Computed values

With PET-MAD-S 1.6 (machine-learned potential), we obtain for Ta2Nb2SiC2 (R3m, rhombohedral) (R3m-type order, 21% pairs of dissimilar atoms) a volume of 13.9 Å³ per atom.

With TM, we obtain for PtTa2S2Se4 (P3m1, trigonal) (remark: doubtful: it includes the strain energy of another functional's geometry) a formation energy of -0.50 eV per atom.

Calculations on Cu4GeSb3 (Pm-3m) with MN12-SX yield a calculated band gap of 0.00 eV.

Calculations on Na3VSSe3 (R3m, rhombohedral) with HSE06 yield a density of 1.871 g/cm³, a mean distance to the nearest neighbour of 2.435 Å, a lattice constant a of 9.765 Å, a lattice constant c of 12.54 Å and a mean distance from the Na site to its 4 nearest neighbours of 2.875 Å.

With PBEsol, we obtain for YScCO (P63mc) a hole mass (harmonic mean over directions) of 1.061 m_e and a median energy of the optical transitions of 3.525 eV.

Calculations on PbHgS2 (I-42d, tetragonal) with PBEsol yield a calculated smallest direct gap of 1.294 eV.

With SevenNet-0 (machine-learned potential), we obtain for In2AlAs3 (Cm, monoclinic) a shear modulus (Hill average) of 21.20 GPa, a Young's modulus (Hill average) of 55.60 GPa, a Poisson's ratio (Hill average) of 0.311, a Vickers hardness (empirical estimate) of 3.201 GPa, a longitudinal speed of sound in a polycrystal of 3.996 km/s and a transverse speed of sound in a polycrystal of 2.092 km/s.

Calculations on Zn2Ge2AsP2Sb (P1) with HSE06 yield a calculated band gap of 1.25 eV.

Calculations on SrSn3Ti4O12 (Amm2) (-0.5% uniaxial strain along [010]) with r2SCAN yield a longest distance from Sn to its first shell of neighbours of 2.353 Å and a mean transverse strain of 0.292 %.

Calculations on In3Al2PSb4 (C2, monoclinic) (+3% equibiaxial strain in (001)) with PBEsol yield an energy relative to the unstrained cell of 13.39 meV/atom and a mean in-plane stress, positive in tension of 2.475 GPa.

With MS0, we obtain for Zn3SiS2F6 (P-3m1, trigonal) a calculated band gap of 3.99 eV.

With PBEsol, we obtain for MnFe (C2/m, monoclinic) a formation energy of -0.07 eV per atom.

Calculations on CsNiRhCl6 (P-31m, trigonal) with PBEsol+DMFT yield a calculated band gap of 0.88 eV.

With PBEsol, we obtain for Pt2Te3 (R-3m, rhombohedral) a density of states within about 0.2 eV of the Fermi level of 0.279 states/eV per atom.

With LDA, we obtain for Cu2AgSb (P4/mmm) (remark: doubtful) a mean Fermi velocity of 9.669 10⁵ m/s.

Calculations on ScSeF (C2/m, monoclinic) (constrained to the InSeF lattice) with PBEsol yield a calculated band gap of 1.87 eV.